At the WC level, tetragonal Al3 Ir3 Ni2 Ti2 (No. 99) shows a density of states within about 0.2 eV of the Fermi level of 0.680 states/eV per atom.